Calculated properties

1. Mg2Cd3ZnS6 (P2/m): SevenNet-0 (machine-learned potential) (remark: without LO-TO splitting) highest optical phonon frequency at Γ 305 cm^-1
2. Nb3W6Mo2 (C2/m): PET-OMat-S (machine-learned potential) (remark: without LO-TO splitting) highest optical phonon frequency at Γ 250 cm^-1
3. Cd4SnS5 (R-3m): MACE-MPA-0 (machine-learned potential) (remark: without LO-TO splitting) highest optical phonon frequency at Γ 249 cm^-1
4. In4SnC2S (P-6m2): PET-MAD-S 1.6 (machine-learned potential) (remark: without LO-TO splitting) highest optical phonon frequency at Γ 409 cm^-1
5. C4H5BrN2O (P-1): r2SCAN+D3(BJ) (remark: without LO-TO splitting) highest optical phonon frequency at Γ 3620 cm^-1
6. PtNi4Al5 (P4/m): SevenNet-l3i5 (machine-learned potential) (remark: without LO-TO splitting) highest optical phonon frequency at Γ 358 cm^-1
7. Hf2AlO (P6_3/mmc): PBEsol (remark: without LO-TO splitting) highest optical phonon frequency at Γ 473 cm^-1
8. Sr2RuZrO6 (P4/mmm): SevenNet-l3i5 (machine-learned potential) (remark: without LO-TO splitting) highest optical phonon frequency at Γ 766 cm^-1
9. SrLaF5 (C2/c): PET-MAD-S 1.6 (machine-learned potential) (remark: without LO-TO splitting) highest optical phonon frequency at Γ 414 cm^-1
10. Pd3Sb2S8 (P-3m1): rVV10 (remark: without LO-TO splitting) highest optical phonon frequency at Γ 403 cm^-1
11. C2H9N4O4As (Cc), under 1 GPa pressure: r2SCAN+D3(BJ) (remark: without LO-TO splitting) highest optical phonon frequency at Γ 3558 cm^-1
12. CaLaAgS2Se (Cmcm): MACE-MPA-0 (machine-learned potential) (remark: without LO-TO splitting) highest optical phonon frequency at Γ 252 cm^-1
13. Mn7Ni (Pmmm): MACE-MPA-0 (machine-learned potential) (remark: without LO-TO splitting) highest optical phonon frequency at Γ 220 cm^-1
14. Cd4Hg3S6Se (R3m): PET-OMat-S+D3(BJ) (machine-learned potential) (remark: without LO-TO splitting) highest optical phonon frequency at Γ 290 cm^-1
15. C8H8Br4 (P21/c): rVV10 (remark: without LO-TO splitting) highest optical phonon frequency at Γ 3035 cm^-1
16. Ni13CoIr2 (P4/mmm): MACE-MPA-0 (machine-learned potential) (remark: without LO-TO splitting) highest optical phonon frequency at Γ 279 cm^-1